formula; space group; system; functional; result
Fe3Ge4MnY2; C222; -; PBEsol; "mass per unit volume 7.322 g/cm3; mean nearest-neighbour distance 2.473 angstrom; unit-cell edge length a 5.511 angstrom; lattice constant b 10.36 angstrom; c lattice constant 5.487 angstrom; average nearest-neighbor distance around Mn (CN = 4) 2.363 angstrom"
M'-type GdO4Ta; -; Mo-on-Ta substitution, 25% Mo doping; OFR2; "total spin magnetic moment of the cell 29 Bohr magnetons; max. atomic spin moment ms 6.660 Bohr magnetons"
Zr7TaC4N4; Pm; neutral N vacancy (site 3 of 4), 32-atom cell; r2SCAN; DOS within ~0.4 eV of EF 0.300 states/eV per atom
Al2AsIn2Sb3; C2; -; r2SCAN; "average nearest-neighbor distance around In (CN = 4) 2.787 angstrom; average nearest-neighbor distance around Al (CN = 4) 2.625 angstrom"
As4Sc5Se; C2/m; Sb-on-As substitution (site 2 of 2), on 1 of 12 sublattice sites; PBEsol; DOS within ~0.4 eV of EF 0.237 states/eV per atom
As2SSc3; -; (10-10) thin film, around 10 Å thick, {211} surface in the parent cubic setting, substitutional Bi on the outermost Sc sites; r2SCAN; theoretical VBM–CBM gap 0.00 eV
CuLi5O4; P-1; (100)-oriented surface, t_film = 6.6 Å; HSE06; ionization potential (IP) 5.38 eV
RhPS; P213; -; PET-OMAD-S+D3(BJ) (machine-learned potential); atomic volume 14.3 Å³/atom